tetragonal SnTeTi in P4/nmm, #129, lattice parameters set to ZrSnTe values by DFT-HSE06 -> calculated band gap 0.00 eV
Nb2FeNiSn2 in I-42d by DFT-r2SCAN -> lowest optical phonon at the zone centre (negative if imaginary) 96.48 cm⁻¹
MgK2ZnF6 in Fm-3m by DFT-r2SCAN -> mean electron mass 0.53 electron masses
monoclinic CFe2Ga in C2/m, #12 by DFT-r2SCAN (remark: not the ground state) -> lowest optical phonon at the zone centre (negative if imaginary) 101.2 cm⁻¹
monoclinic AsCoO4 in C2/m, #12, (100) plane strained biaxially by +2.4% by MACE-MPA-0+D3(BJ) (machine-learned potential) -> volume 11.0 Å³ per atom
rhombohedral KNbO2 in R3m, #160 by DFT-r2SCAN -> mean electron mass 0.71 electron masses
tetragonal AlMnPb in I4mm, #107 by BEEF-vdW (remark: doubtful: it relaxed to a cell whose proportions differ from the given one's by over 8%) -> energy of formation 0.25 eV per atom
orthorhombic HfIn9Zr2 in Fmmm, #69 by DFT-r2SCAN -> volume 22.3 Å³ per atom
monoclinic S6TiVZr in Cm, #8, lattice parameters set to ZrTiSnS6 values by r2SCAN+D3(BJ) -> net moment 0.11 μB per atom
tetragonal OSc2 in I4_1/amd, #141 by DFT-r2SCAN -> resistivity from phonons at 300 K (in the basal plane) 63.91 μΩ cm, resistivity from phonons at 300 K (along c) 40.09 μΩ cm, electron-phonon coupling constant λ 0.277, electrons' mean free path at 300 K 5.154 nm
cubic IrSr2 in Fm-3m, #225 by DFT (LDA) (remark: doubtful: the average over energy may be far from the value at the Fermi level itself, and can even change the other way) -> density of states within about 0.2 eV of the Fermi level 0.843 states/eV per atom
alpha-cristobalite silicon(IV) oxide, (001) plane strained biaxially by -0.5% by DFT-r2SCAN -> energy relative to the unstrained cell 0.365 meV/atom, mean in-plane stress, positive in tension -0.287 GPa
trigonal CCuNb2S2 in P3m1, #156, (11-20) plane strained biaxially by -0.5% by DFT-PBEsol (remark: without LO-TO splitting) -> top optical phonon 650 cm⁻¹
tetragonal Al2Co2MoNi in I4mm, #107 by optPBE-vdW -> calculated band gap 0.00 eV
rhombohedral GeMgO6Sc2 in R3, #146, lattice parameters set to MgSc2SnO6 values by G0W0+BSE -> refractive index at 589 nm with excitons 2.019
trigonal C5CrSi3Ti in P3m1, #156 by MS2 -> hole mass (harmonic mean over directions) 0.612 m_e, largest spin moment on one atom 1.972 μB
HgGa4P4S in R3m by DFT-r2SCAN -> density 4.989 g/cm³, mean distance to the nearest neighbour 2.356 Å, lattice constant a 3.884 Å, lattice constant c 48.57 Å, mean distance from the Hg site to its 4 nearest neighbours 2.556 Å
Sc2H2FBr3 in P3m1 by PET-MAD-S 1.6+D3(BJ) (machine-learned potential) -> shear modulus (Hill average) 24.87 GPa, Young's modulus (Hill average) 62.66 GPa, elastic constant C11 147.2 GPa, elastic constant C12 48.16 GPa, elastic constant C13 9.51 GPa, elastic constant C33 44.19 GPa
monoclinic FeNbTi2V2 in C2/m, #12, (100) plane strained biaxially by -1.5% by optB86b-vdW (remark: doubtful: the average over energy may be far from the value at the Fermi level itself, and can even change the other way) -> density of states within about 0.2 eV of the Fermi level 0.895 states/eV per atom
hexagonal CdKP in P6_3/mmc, #194 by PBEsol+D3(BJ) -> hole mass (harmonic mean over directions) 0.109 m_e, shear modulus (Hill average) 25.77 GPa, Young's modulus (Hill average) 62.84 GPa, elastic constant C11 115.2 GPa, elastic constant C12 43.18 GPa
tetragonal AuRu2Y3 in P4/mmm, #123, uniaxial strain ε = +1.5% along [100] by r2SCAN-L -> volume 21.0 Å³ per atom
orthorhombic Mo2NbPt in Ama2, #40 by DFT-PBEsol -> density of states within about 0.2 eV of the Fermi level 1.194 states/eV per atom, shear modulus (Hill average) 97.01 GPa, Young's modulus (Hill average) 259.0 GPa, Poisson's ratio (Hill average) 0.335, longitudinal speed of sound in a polycrystal 5.566 km/s, transverse speed of sound in a polycrystal 2.772 km/s
rhombohedral AsCd4P2Rb in R-3m, #166 by BEEF-vdW -> shear modulus (Hill average) 19.66 GPa, Young's modulus (Hill average) 49.80 GPa, elastic constant C11 74.29 GPa, elastic constant C12 28.87 GPa, elastic constant C13 18.24 GPa, elastic constant C33 49.83 GPa
rhombohedral GST-124 in R3m, #160 by rVV10 -> lowest optical phonon at the zone centre (negative if imaginary) 31.89 cm⁻¹
Mg6La4AgAu in Fmm2 by DFT-PBEsol -> lowest optical phonon at the zone centre (negative if imaginary) 26.78 cm⁻¹
Mn3Fe5 in R32 by DFT-PBEsol -> volume 10.4 Å³ per atom
monoclinic LaO8ScTa2 in C2, #5, (100) plane strained biaxially by -3% by DFT-HSE06 -> calculated smallest direct gap 5.402 eV
D022 tantalum trialuminide in I4/mmm, #139, (100) plane strained biaxially by -0.5% by DFT-PBEsol -> lowest optical phonon at the zone centre (negative if imaginary) 165.2 cm⁻¹
tetragonal B3N2P in I-4m2, #119, at 3 gigapascals by DFT-r2SCAN -> change in volume -1.062 %
tetragonal Cu2InSiSr2 in P4mm, #99 by DFT-PBEsol (remark: without LO-TO splitting) -> top optical phonon 274 cm⁻¹
tetragonal Bi3GaHf2 in P-4m2, #115, (001) plane strained biaxially by -4.5% by DFT-PBEsol (remark: without LO-TO splitting) -> top optical phonon 218 cm⁻¹
rhombohedral BiF6Ga in R-3, #148 by PET-OMAD-S (machine-learned potential) -> volume 15.6 Å³ per atom